DFT results

Si: silicon with 1 B and 1 H added, and 3 Si removed, structure f21fdb was studied in r2SCAN, where its energy relative to the starting structure equals -0.58 eV.
HfO2: the (−111) surface of monoclinic HfO2 with 1 C, 1 O and 2 H added, structure 0e0fc9 was studied in PBEsol, where its energy relative to the starting structure equals -2.73 eV.